Simulation summary

At the hybrid DFT (HSE06) level, Y2C (P6_3/mmc) (remark: doubtful: it includes the strain energy of another functional's geometry) shows a total-energy difference E − E_R-3m of 37.19 meV per atom.